DFT results

When the (100) surface of CaMgGe (Pnma) (7.4 Å film) is calculated with GW (G₀W₀@r2SCAN), the theoretical Eg (direct) is 0.299 eV.
We ran HSE on a neutral Ga-on-Al antisite (next to 1 P and 3 Sb) in orthorhombic GaAl4P2Sb3 (Imm2) (30 atoms/cell) and found that its theoretical maximum bandgap in the neighbourhood of the Fermi energy is 1.360 eV and its theoretical energy gap between occupied and unoccupied states is 1.360 eV.